Calculated properties

Al₅P₃N₂ (R3m); PBE+D3(BJ) (remark: doubtful: it includes the strain energy of another functional's geometry); E_f -0.63 eV atom⁻¹
FePdPt2 (Pmmm); PBEsol; E_f -0.16 eV atom⁻¹